According to DFT-r2SCAN, LaAuSn (space group P63mc) has an energy of formation of -1.0 eV/atom.

According to r2SCAN+rVV10, LiClF2 (space group I-42d, tetragonal) has an energy of formation of -1.8 eV/atom.

At the r2SCAN+D4 level, α-HfNCl shows an energy of formation of -2.2 eV/atom.

At the r2SCAN+D4 level, CdBrF (space group R-3m, rhombohedral) shows an energy of formation of -1.8 eV/atom.